| crystal | system | method | remark | adsorption energy (negative if bound) [eV] |
|---|---|---|---|---|
| pyrrole adsorbed on amorphous SiO2 with 4.1 F per nm² | non-dissociative adsorption, θ = 0.69 nm⁻² | ωB97M-V//r²SCAN+rVV10 | not checked against measurements; one small patch, and a learned potential made the glass; the surface is metastable, as it has a lower form | -0.53 |